First-principles data

1. InScI$_{6}$ (Pnnm): r²SCAN average volume per atom 43.1 A^3/atom
2. Nb$_{6}$CsP$_{3}$S$_{6}$ (P$\bar{6}$2m): r2SCAN+rVV10 average volume per atom 22.0 A^3/atom
3. Ta$_{12}$Y$_{4}$O$_{35}$S (P1): r2SCANh average volume per atom 12.5 A^3/atom
4. Ta4Ni2Pt3 (Immm): r²SCAN average volume per atom 15.1 A^3/atom
5. In$_{8}$SiAs$_{7}$HS$_{31}$ (P1), without spin polarization: r2SCAN+rVV10 average volume per atom 25.3 A^3/atom
6. CuAgBaGeS$_{4}$ (I$\bar{4}$): HSE06 average volume per atom 22.7 A^3/atom
7. CsIr2B2 (Pmna): r2SCAN+rVV10 average volume per atom 22.4 A^3/atom
8. Ta$_{4}$SnO$_{11}$ (P6$_{3}$22): r²SCAN average volume per atom 13.1 A^3/atom